DFT results

Q: What does HSE06, with r2SCAN's spin-orbit correction give for NbRbS2 (P63/mmc, hexagonal) (wavelength: 850, thickness: 1500, diameter: 20, bias: 2, gap: HSE06, bands: hse06)?
A: The theoretical photodiode E_g is 1.01 eV.

Task: estimate the HSE06, with r2SCAN's spin-orbit correction result for Ga2Lu4O9 (P21/c, monoclinic) (wavelength: 213, thickness: 1200, diameter: 40, bias: 3, gap: HSE06, bands: semilocal).
Answer: theoretical photodiode E_g 4.88 eV

Task: estimate the HSE06, with r2SCAN's spin-orbit correction result for GaLiO2 (P41212, tetragonal) (wavelength: 193, thickness: 1200, diameter: 40, bias: 3, gap: HSE06, bands: semilocal).
Answer: theoretical photodiode E_g 5.11 eV

Q: What does HSE06, with r2SCAN's spin-orbit correction give for ZnSiSe3 (I-42d, tetragonal) (wavelength: 355, thickness: 2000, diameter: 50, bias: 3, gap: HSE06, bands: semilocal)?
A: The theoretical photodiode E_g is 3.04 eV.

Task: estimate the HSE06, with r2SCAN's spin-orbit correction result for ZnCdGeSiAs4 (I-4, tetragonal) (wavelength: 630, thickness: 500, diameter: 5, bias: 0, gap: HSE06, bands: semilocal).
Answer: theoretical photodiode E_g 1.00 eV

Task: estimate the HSE06, with r2SCAN's spin-orbit correction result for LT-Mo2HfO8 (wavelength: 213, thickness: 1000, diameter: 30, bias: 2, gap: HSE06, bands: semilocal).
Answer: theoretical photodiode E_g 4.77 eV

Task: estimate the HSE06, with r2SCAN's spin-orbit correction and a shift set by hand result for Ga5P3Se3 (Pmc21) (wavelength: 430, thickness: 400, diameter: 20, bias: 0.8, gap: HSE06, bands: semilocal, shift: 0.07) (remark: with an input set by hand).
Answer: theoretical photodiode E_g 2.13 eV

Q: What does HSE06, with r2SCAN's spin-orbit correction give for Y3C2Cl (P-3m1, trigonal) (wavelength: 850, thickness: 600, diameter: 5, bias: 1.2, gap: HSE06, bands: hse06)?
A: The theoretical photodiode E_g is 0.93 eV.

Q: What does HSE06, with r2SCAN's spin-orbit correction and a shift set by hand give for TiNBr (P4/nmm, tetragonal) (wavelength: 850, thickness: 1500, diameter: 30, bias: 3, gap: HSE06, bands: hse06, shift: -0.2) (remark: with an input set by hand)?
A: The theoretical photodiode E_g is 1.27 eV.

Q: What does HSE06, with r2SCAN's spin-orbit correction give for W2ZrO8 (P213, cubic) (wavelength: 193, thickness: 1200, diameter: 40, bias: 3, gap: HSE06, bands: semilocal)?
A: The theoretical photodiode E_g is 5.16 eV.

Task: estimate the HSE06, with r2SCAN's spin-orbit correction result for GaInMgTe2Se2 (R3m, rhombohedral).
Answer: theoretical photodiode E_g 1.67 eV

Task: estimate the HSE06, without spin-orbit coupling result for Al2CS (I-42d, tetragonal) (wavelength: 355, thickness: 2000, diameter: 80, bias: 5, gap: HSE06, bands: semilocal).
Answer: theoretical photodiode E_g 2.52 eV

Q: What does HSE06, without spin-orbit coupling give for BeMgS2 (I-42d, tetragonal) (wavelength: 248, thickness: 2000, diameter: 50, bias: 3, gap: HSE06, bands: semilocal)?
A: The theoretical photodiode E_g is 4.18 eV.

Task: estimate the HSE06, with r2SCAN's spin-orbit correction result for GaCdAsS (I212121, orthorhombic).
Answer: theoretical photodiode E_g 1.42 eV

Q: What does HSE06, without spin-orbit coupling give for ordered Mg0.2Zn0.8S (I-4, tetragonal) (wavelength: 248, thickness: 2000, diameter: 50, bias: 3, gap: HSE06, bands: semilocal)?
A: The theoretical photodiode E_g is 3.59 eV.

Task: estimate the HSE06, with r2SCAN's spin-orbit correction result for CaAs2O6 (Pnma, orthorhombic) (wavelength: 193, thickness: 2000, diameter: 80, bias: 5, gap: HSE06, bands: semilocal).
Answer: theoretical photodiode E_g 3.49 eV

Task: estimate the HSE06, with r2SCAN's spin-orbit correction result for orthorhombic GaLaO3 (Pnma, orthorhombic) (wavelength: 193, thickness: 2000, diameter: 80, bias: 5, gap: HSE06, bands: semilocal).
Answer: theoretical photodiode E_g 5.45 eV

Task: estimate the HSE06, with r2SCAN's spin-orbit correction result for CaSnWO6 (P312) (wavelength: 193, thickness: 2000, diameter: 80, bias: 5, gap: HSE06, bands: semilocal).
Answer: theoretical photodiode E_g 4.06 eV

Task: estimate the HSE06, with r2SCAN's spin-orbit correction result for ordered InSe0.25S0.75 (P63/mmc, hexagonal) (wavelength: 405, thickness: 500, diameter: 20, bias: 1.2, gap: HSE06, bands: semilocal).
Answer: theoretical photodiode E_g 1.57 eV

Task: estimate the HSE06, with r2SCAN's spin-orbit correction result for MgSnAsP (Pna21) (wavelength: 470, thickness: 500, diameter: 20, bias: 1.2, gap: HSE06, bands: semilocal).
Answer: theoretical photodiode E_g 1.66 eV

Q: What does HSE06, with r2SCAN's spin-orbit correction give for RuTeSe (Pmn21, orthorhombic) (wavelength: 670, thickness: 2500, diameter: 30, bias: 5, gap: HSE06, bands: semilocal)?
A: The theoretical photodiode E_g is 1.28 eV.

Task: estimate the HSE06, with r2SCAN's spin-orbit correction result for Ca2TlSbO6 (P21/c, monoclinic) (wavelength: 266, thickness: 1000, diameter: 30, bias: 2, gap: HSE06, bands: semilocal).
Answer: theoretical photodiode E_g 2.78 eV

Task: estimate the HSE06, without spin-orbit coupling result for zinc blende AlP.
Answer: theoretical photodiode E_g 2.29 eV

Q: What does HSE06, with r2SCAN's spin-orbit correction give for In3As2P (Cmc21) (wavelength: 850, thickness: 1500, diameter: 30, bias: 3, gap: HSE06, bands: hse06)?
A: The theoretical photodiode E_g is 0.73 eV.